Simulation summary

## LiTlNiF6 in P42nm
r2SCAN+U results
magnetic moment: 0.00 μB/atom

## Co17Sm2H3 in R-3m
r2SCAN results
principal component of the electric field gradient at the hydrogen site: -0.15 ×10²¹ V/m²
asymmetry parameter η of the H EFG tensor: 0.37
magnitude of e²qQ/h at the H site: 0.011 MHz
highest nuclear quadrupole resonance frequency of hydrogen: 0.009 MHz

## CuSr2F8 in P-1
r2SCAN results
G-modulus: 13.4 GPa
Young's modulus E: 35.8 GPa
Poisson's ratio: 0.34
density ρ: 4.32 g cm⁻³
inverse volume compressibility: 26.7 GPa
universal anisotropy factor AU: 9.6

## Ga2La3Ge3 in I4cm
r2SCAN results
Ga–Ge nearest-neighbor distance: 2.63 angstrom
La–Ge nearest-neighbor distance: 2.88 angstrom

## Al3Ta in Pmmn
r2SCAN results
ε2^inter(0.5 eV): 20
ε2^inter(0.75 eV): 21
ε2^inter(1 eV): 22
ε2^inter(1.25 eV): 23
ε2^inter(1.5 eV): 24
ε2^inter(2 eV): 27

## GaRh2LaP in P4/nmm
r2SCAN results
wavelength of the dip in reflectivity: 550 nm
dip reflectivity R_dip: 41 %

## Tl2LiAsBr6 in R-3
r2SCAN+rVV10 results
number of electrons in occupied 6s states per Tl atom: 2.0
mean energy of the filled thallium 6s states measured from the valence band edge: -3.39 eV
number of electrons in occupied 6p states per Tl atom: 0.8
number of electrons in occupied 4s states per As atom: 2.0
mean energy of the filled arsenic 4s states measured from the valence band edge: -9.39 eV
number of electrons in occupied 4p states per As atom: 2.4

## Al2Ca8Ge in Immm
r2SCAN results
principal component of the electric field gradient at the aluminum site: -1.57 ×10²¹ V/m²
asymmetry parameter η of the Al EFG tensor: 0.10
magnitude of e²qQ/h at the Al site: 5.57 MHz
highest nuclear quadrupole resonance frequency of aluminum: 1.67 MHz
principal component of the electric field gradient at the germanium site: -7.98 ×10²¹ V/m²
asymmetry parameter η of the Ge EFG tensor: 0.71

## AgLiS4O14 in P-1
r2SCAN results
number of electrons in occupied 4d states per Ag atom: 9.2
mean energy of the filled silver 4d states measured from the valence band edge: -3.36 eV
number of electrons in occupied 3p states per S atom: 1.3
mean energy of the filled sulfur 3p states measured from the valence band edge: -6.07 eV
number of electrons in occupied 2p states per O atom: 4.8
mean energy of the filled oxygen 2p states measured from the valence band edge: -2.72 eV

## BiAuSrBa in F-43m
HSE06 results
computed minimum direct energy gap: 1.16 eV
computed Eg (with SOC): 0.53 eV
computed direct gap Eg,dir with spin-orbit coupling included: 0.78 eV

## Au6CaGe2 in P4/mmm
r2SCAN results
elastic modulus c11: 136 GPa
elastic modulus c12: 67.2 GPa
elastic modulus c13: 105 GPa
elastic modulus c33: 140 GPa
elastic modulus c44: 27.4 GPa
elastic modulus c66: 0.6 GPa

## CuRh4Y5 in P4/mmm
r2SCAN results
ε2^inter(0.5 eV): 63
ε2^inter(0.75 eV): 50
ε2^inter(1 eV): 36
ε2^inter(1.25 eV): 22
ε2^inter(1.5 eV): 15
ε2^inter(2 eV): 8.5